Computed values

Q: What does r²SCAN give for the Σ37 (43-70)[0001] symmetric tilt grain boundary in hcp Ru (remark: this method missed its lab check; may depend on the cell's size)?
A: The grain boundary energy is 1.404 J/m² and the excess volume per area is 0.12 Å.

Q: What does ωB97M-V/SMD//B3LYP-D4 give for aqueous Ge-Si scission with HF2⁻ as the etching species (Ge(SiH3)(OH)2-SiH3 cluster for SiGe) (no further explicit waters, etchant at 1 mol/L, associative path) (remark: this method missed its lab check; with so few waters the separated reactants lie too high, so the etchant seems too reactive)?
A: The electronic energy of the product complex relative to the separated reactants is -87.7 kJ/mol.

Task: estimate the PBEsol (partly with r²SCAN force constants) + T-matrix and Boltzmann transport result for a Be dopant on a Zn site (Be_{Zn}) in wurtzite zinc oxide in P63mc (defect charge q = 0, orientation-averaged) (remark: the same calculation in r2SCAN missed its lab check).
Answer: lattice thermal conductivity at 300 K (1e17 defects/cm³) 46.4 W/(m K), lattice thermal conductivity at 300 K (1e18 defects/cm³) 46.3 W/(m K), lattice thermal conductivity at 300 K (1e19 defects/cm³) 45.2 W/(m K), lattice thermal conductivity at 300 K (1e20 defects/cm³) 37.6 W/(m K) and lattice thermal conductivity at 300 K (1e21 defects/cm³) 17.9 W/(m K)

Task: estimate the GGA-PBEsol result for Be-doped orthorhombic Pbcn HfO2 with 6.25% of cation sites doped and charge-compensating O vacancies on 3.12% of O sites (fully relaxed, single Hf30Be2O62 SQS) (remark: not checked against measurements).
Answer: energy relative to the polar Pca21 phase 62.1 meV per formula unit